Simulation summary

zinc-blende indium(III) phosphide, Si<sub>In</sub>-V<sub>In</sub> complex, charge state -1, total spin 1/2, approximate point group C1; DD-PBE0 on HSE06 geometries; combined contribution of all indium atoms to the net spin magnetisation: 0.05 electrons; combined contribution of all phosphorus atoms to the net spin magnetisation: 0.95 electrons; combined contribution of all silicon atoms to the net spin magnetisation: 0.00 electrons